Simulation summary

## α-quartz SiO₂, F_O–v_O center, spin magnetic moments of 1 and 0 μB in charge states +2 and +1, respectively, metastable in charge state +1
DD-r2SCAN results
remark: one charge is never the lowest (negative U); the pair isn't bound at some charges; such values missed their lab check
vertical PL energy, conduction band electron captured by the defect at q = +2: 4.29 eV
vertical excitation energy from the defect level to the CBM, initial charge state +1: 8.07 eV
vertical optical emission energy, defect to valence band, charge +1 before capture: 2.51 eV
vertical optical ionization energy, hole to the valence band, initial charge state +2: 6.29 eV

## hexagonal La₂O₃ (P3̄m1), Ge_La–Ge_La center, lowest-energy configuration for each charge state
DFT (r2SCAN) results
remark: its two charges lie on unlike sites or axes; not checked against measurements
ε(0/2-) − E_v: 2.86 eV
d(E_T − E_V)/dp, 0/-2 level: 48 meV/GPa
pressure dependence of the (0/-2) level depth below E_C, d(E_C − E_T)/dP: -46 meV/GPa

## Al₂O₃/Al₀.₂₅Ga₀.₇₅N(0001) stack, Ga atom (bonded to 3 N at 1.87 to 1.88 Å; 2.4 Å from the defect's centre; 3.3 Å into the Al0.25Ga0.75N from the interface at the Ga face (0001) of Al0.25Ga0.75N) at an N vacancy (charge +3; 4.0 Å into the Al0.25Ga0.75N from the interface at the Ga face (0001) of Al0.25Ga0.75N) in a stack
r2SCAN ΔSCF on HSE06 geometries results
remark: atoms' shifts narrowly missed their lab check; one small model of the interface; the glass has partly ordered
shift in the gallium 2p core-electron binding energy from its mean inside the pristine Al₀.₂₅Ga₀.₇₅N: 2.01 eV

## the reaction Rh(cod)(Cp)* + O* → Rh(cod)* + cyclo[CH(O)CHCHCHCH]* on Rh(211) precovered with 7.9 O per nm², 1.78 nm² cell, cod: 1,5-cyclooctadiene
harmonic transition-state theory on rev-vdW-DF2 results
remark: this method missed its lab check on clean surfaces' barriers; the surface itself rearranges; the layer rearranges into a higher form than its reference, and a lower one may exist; an adsorbate's ring lies on the surface, and has nearly left its metal; the barrier may be too high, as the path starts above the reactants' lowest state; the barrier may be too low, as DFT didn't follow the whole path; DFT didn't follow the whole path; may be too fast, as any rise to the separated fragments isn't counted
log10(k_f/s⁻¹) at 200 °C, per site at unit coverages: -4.1
log10(k_f/s⁻¹) at 300 °C, per site at unit coverages: -0.9
log10(k_f/s⁻¹) at 400 °C, per site at unit coverages: 1.3

## bare (110) face of Mo, one impact of a neutral 25 eV Xe atom, perpendicular incidence, nominal impact point 0.1 Å from the topmost Mo, incidence axis 0.10 Å from Mo in the top layer and 1.47 Å from Mo 2.1 Å below that layer, T_s = 0 K
r2SCAN molecular dynamics results
remark: the total energy wasn't well conserved; one trajectory, not a mean
kinetic energy of the scattered Xe: 4.71 eV
kinetic energy of reflected xenon normalised to its impact energy (E/E_0): 18.8 %

## O vacancy near the interface of SiO₂ on strain-relaxed Si₀.₂₅Ge₀.₇₅(001), 1.4 Å into the amorphous SiO2 from interface 1, total charge 0, reaction: Si-Si + H2 → Si-H + H-Si
hybrid DFT (HSE06) results
remark: one path at one site in one model; the reactants have a lower arrangement; not checked against measurements
relative energy of the initial state (zero: separated neutral site and H₂ gas molecule): 0.10 eV

## perfect crystal of fluorite NiSi2, smallest cell, too small to slip, elongated along the normal to (111) at 0 K without lateral cell relaxation or shear, tensile stress counted positive
DFT-PBEsol results
normal stress at 48% strain: 29.7 GPa

## a-In–Ga–Zn–O with cation ratio In:Ga:Zn = 2:1:1, O atom (bonded to 2 Ga and 1 Zn; to 2 Ga and 2 Zn without the defect; 2.27 Å from the defect) at an O vacancy holding two H (charge 0; as two H on metals; the missing O was bonded to 1 In, 2 Ga and 1 Zn; nearest metals Ga at 1.7 Å, Zn at 1.8 Å, In at 2.2 Å, Ga at 3.1 Å and In at 3.7 Å)
DFT (r2SCAN) results
remark: such values missed their lab check; a learned potential made the glass
C_Q (e²qQ/h) of ¹⁷O: 4.95 MHz
EFG asymmetry parameter η: 0.54

## non-crystalline Ga-Zn oxide of metal composition Ga:Zn = 1:5, Zn atom (bonded to 4 O; 3.07 Å from the defect) at interstitial H (charge -1; as a hydroxyl; nearest metals Ga at 2.2 Å, Ga at 2.5 Å, Zn at 2.6 Å, Zn at 2.6 Å and Zn at 2.9 Å)
LAK on r2SCAN geometries results
remark: such values missed their lab check; a learned potential made the glass; it may ionize in a larger cell; metals trap two of the electrons, and in HSE06 such forms are almost never as stable as charge +1
⁶⁷Zn quadrupolar coupling constant C_Q: 33.9 MHz

## gaseous In(O2CH)3, name: tris(formato)indium
binary-encounter-Bethe (BEB) theory on G0W0 levels//ωB97X-D3(BJ) results
remark: this method missed its lab check
maximum total electron-impact ionization cross section: 18.6 Å²

## Ag₃Sn (Pmmn), D0ₐ-type (b < c < a), shear on the (010) plane in the [001] direction, all other stresses relaxed to zero
RPBE results
shear component of the Cauchy stress at an imposed shear strain of 12.2%: 1.64 GPa
shear component of the Cauchy stress at an imposed shear strain of 14%: 1.46 GPa

## amorphous Ta48N12O40, melt-quenched
DFT-PBEsol results
remark: not fully relaxed; a learned potential made the glass
typical N–N nearest-neighbor distance: 2.97 Å
typical distance from N to its nearest O neighbor: 2.62 Å
typical distance from N to its nearest Ta neighbor: 2.02 Å
typical O–O nearest-neighbor distance: 2.55 Å
typical distance from O to its nearest Ta neighbor: 1.99 Å
typical Ta–Ta nearest-neighbor distance: 2.81 Å

## the reaction AlH(CH3)2* → Al(CH3)2* + H* on Al/Co-terminated CoAl(110) precovered with 14.3 Al per nm², 0.91 nm² cell
harmonic transition-state theory on rev-vdW-DF2 results
remark: this method missed its lab check on clean surfaces' barriers; an adsorbed state may be short-lived
log10 of the backward rate constant in site⁻¹ s⁻¹ at 300 °C and unit coverages: 12.2

## SiH₃ adsorbed on I-precovered (6.5 nm⁻²) Si-terminated TaSi₂(101̄2), 1.53 nm² surface supercell
optB88-vdW//rev-vdW-DF2 results
remark: the same calculation in rev-vdW-DF2 missed its lab check on clean surfaces; the surface itself rearranges; the layer rearranges into a higher form than its reference, and a lower one may exist; an adsorbed state may be short-lived; the search may have missed a lower arrangement of the layer
formation energy relative to SiH₄(g) and H₂(g): 0.73 eV
ΔE_ads relative to the clean surface (positive = weaker adsorption): 1.55 eV

## Ru(C2H5)Cp(CO)2* → Ru(CH3CH)Cp(CO)2* + H* on Ru(0001) precovered with 7.5 CO per nm², 1.59 nm² surface supercell
rev-vdW-DF2 results
remark: this method missed its lab check on clean surfaces' barriers
forward activation barrier from the adsorbed reactant: 0.30 eV
E_TS relative to the gas-phase reactant: -2.20 eV
E_TS(covered) − E_TS(clean), both relative to the gas phase: 0.33 eV

## V on Ta's site in amorphous Ta4N, mean over sites
PBEsol on r2SCAN geometries results
remark: not checked against measurements; a learned potential made the glass
formation energy of the substitutional atom, bulk V and Ta references: -0.19 eV

## VN (P6̄m2), Cl bound to the N vacancy, Cl adjacent to 6 V and 8 N
DFT (r2SCAN) results
shortest Cl-V interatomic distance: 2.18 Å
shortest Cl-N interatomic distance: 2.66 Å
Cl–vacancy distance (vacancy on the nearest ideal N site): 0.00 Å

## wurtzite AlN (P63mc), Y on Al's site next to Y on Al's site, charge -1, spin 1/2, about Cs symmetry, nucleus: N with 4 Al at 1.87 to 1.94 Å, 3.64 Å from the atom with the most spin
hybrid DFT (HSE06) results
remark: the sign means little, as η is near 1
¹⁴N nuclear quadrupole coupling constant: 0.16 MHz
EFG asymmetry parameter η: 0.90

## bare Co(0001), C atom (bonded to H and 2 C, and to Co of the surface; one of 2 alike) of intact adsorbed RuCp2, coverage 1.19 per nm²
PBEsol ΔSCF on r2SCAN+rVV10 geometries results
remark: its lab check passed, but had no case like this; partly dissociated, with a bond stretched by over 18%; at best metastable, as a reacted form is lower
C 1s core-level binding energy (CLBE, Fermi-level reference, aligned to one measured peak): 283.98 eV

## adsorbate-free cubic-phase TaN(100) with structural distortion, N atom (bonded to 2 C and Si) of intact adsorbed SiH(NMe2)3, surface coverage 0.65 nm⁻²
RPBE ΔSCF on r2SCAN+rVV10 geometries results
remark: its lab check passed, but had no case like this; the thin slab distorts; the surface is metastable, as it has a lower form; the slab is probably too thin, so it may be 0.4 eV off; the hole is probably overscreened in this small cell
N 1s core-level binding energy (CLBE, Fermi-level reference, aligned to one measured peak): 399.39 eV
N 1s binding energy shift relative to the substrate peak: 0.94 eV

## amorphous InGaZn₄O₇ with an amorphous HfO₂ overlayer, O atom (bonded to 1 H at 0.98 Å, 1 Zn at 1.95 Å and 1 Hf at 2.15 Å; bonded to the added H; 0.2 Å into the amorphous HfO2 from the interface) at an O vacancy with added H (charge +3; 1.0 Å into the amorphous HfO2 from the interface) in a stack
r2SCAN ΔSCF on HSE06 geometries results
remark: atoms' shifts narrowly missed their lab check; one small model of the interface; includes a wider rearrangement of the stack; atoms move off their sites; the passivant doesn't stay bonded at the defect
E_B − ⟨E_B⟩ for O 1s (average taken inside the amorphous HfO₂ without the defect): 2.20 eV

## aqueous conversion of [Ni(NH2OH)(OH)(H2O)4]⁺ (octahedral, triplet, ligand bound by 1 amine N, protonated at O on N) to [Ni(NH2O)(H2O)5]⁺ (octahedral, triplet, ligand bound by 1 amine N), balanced by liquid water; ligand, in any protonation state: hydroxylamine
ωB97M-V/SMD//B3LYP-D4 with no outer waters results
remark: not checked against measurements
Gibbs energy change under standard-state conditions at 25 °C: 28.2 kJ mol⁻¹

## NbAl₃ (I4/mmm), point defect Ga_Al, most stable of the symmetry-inequivalent sites
RPBE on r2SCAN geometries results
remark: not checked against measurements
Ga impurity formation energy, referenced to bulk Ga and bulk Al: 0.11 eV

## N on O's site with added H near the interface of amorphous HfO2 on amorphous InGa3Zn2O8, 2.3 Å into the amorphous InGa3Zn2O8 from interface 1
DFT (r2SCAN) results
remark: one site in one model; includes a wider rearrangement of the stack; not checked against measurements
H dissociation energy to interstitial H 4.9 Å into a-InGa₃Zn₂O₈, E_F at the CBM of a-InGa₃Zn₂O₈: 1.32 eV